Calculated properties

beta-Si3N4 in P63/m, Si on N's site next to a vacancy of N, on the N site with 3 Si neighbours at a mean 1.74 Å and the N site with 3 Si neighbours at a mean 1.74 Å, net spin 1 μB at charge -1 and 0 μB at charge -2 by HSE06 (remark: one charge is never the lowest (negative U); such values missed their lab check) → energy released on relaxing charge state -1 from the equilibrium geometry of charge state -2 to its own 0.78 eV, dimensionless Huang–Rhys coupling constant S for the defect relaxing in charge state -1 from its charge -2 geometry 17, effective phonon energy ħΩ in charge state -1, along the -1/-2 configuration coordinate 38 meV, energy released on relaxing charge state -2 from the equilibrium geometry of charge state -1 to its own 0.73 eV, dimensionless Huang–Rhys coupling constant S for the defect relaxing in charge state -2 from its charge -1 geometry 15, effective phonon energy ħΩ in charge state -2, along the -1/-2 configuration coordinate 38 meV